{"compound": "AuGaMn2", "space_group": "P4/mmm, #123", "method": "DFT (LDA)", "remark": "doubtful: it includes the strain energy of another functional's geometry", "formation energy [eV per atom]": 0.20}
{"compound": "Al2LaO12Y5", "space_group": "Cm, #8", "method": "DFT-r2SCAN", "formation energy [eV per atom]": -3.78}
{"compound": "Al4As2NP", "space_group": "Pmm2, #25", "method": "PBE+D3(BJ)", "formation energy [eV per atom]": 0.08}
{"compound": "Re2S2SeTe", "system": "2D slab", "method": "DFT-r2SCAN", "remark": "doubtful: it includes the strain energy of another functional's geometry", "formation energy [eV per atom]": -0.22}
{"compound": "spinel O4Sc2Zn", "method": "DFT (LDA)", "remark": "doubtful: it includes the strain energy of another functional's geometry", "formation energy [eV per atom]": -3.23}
{"compound": "O6TiZr2", "space_group": "P-3m1, #164", "method": "DFT (LDA)", "formation energy [eV per atom]": -3.58}
{"compound": "LiO4ScZn2", "space_group": "P4/mmm, #123", "method": "DFT-PBEsol", "remark": "doubtful: it includes the strain energy of another functional's geometry", "formation energy [eV per atom]": -1.84}
{"compound": "Al2NbO12Sr4Ta", "space_group": "I4/mmm, #139", "method": "DFT-PBEsol", "remark": "doubtful: it includes the strain energy of another functional's geometry", "formation energy [eV per atom]": -3.11}